Simulation summary

| compound | symmetry | functional | result |
|---|---|---|---|
| GaRu₂CaP | I4mm | DFT (r2SCAN) | Ru 4d PDOS per atom integrated over occupied states 7.6; band center ε_4d − EF of occupied Ru states -2.29 eV; Ga 4s PDOS per atom integrated over occupied states 1.2; band center ε_4s − EF of occupied Ga states -6.79 eV; Ga 4p PDOS per atom integrated over occupied states 2.3; band center ε_4p − EF of occupied Ga states -2.90 eV |
| CoCuAg₂F₆ | P2₁/c | r2SCAN+U | Ag 4d PDOS per atom integrated over occupied states 10; occupied Ag 4d band center relative to the valence band maximum -1.41 eV; Cu 3d PDOS per atom integrated over occupied states 9.1; occupied Cu 3d band center relative to the valence band maximum -2.46 eV; Co 3d PDOS per atom integrated over occupied states 7.1; occupied Co 3d band center relative to the valence band maximum -2.92 eV |